{"compound": "AlRu", "space_group": "#221", "system": "randomly placed Sn atoms on Al sites, 6.1 per 100 lattice sites, or 12% of the Al sites", "method": "DFT-PBEsol", "DOS at EF [states/(eV atom)]": 0.77}